| compound | symmetry | system | theory | result |
|---|---|---|---|---|
| tetragonal ZrNbSi | I4/mmm | temperature: 1600 | PET-MAD, by classical dynamics at 300 K | coefficient of linear thermal expansion (CLTE) at room temperature from MD simulations using a universal machine-learning potential 6.8 10⁻⁶/K |
| trigonal AlAsCl6 | P-3 | - | r2SCAN+rVV10 | cell volume per atom 25 Å³ per atom |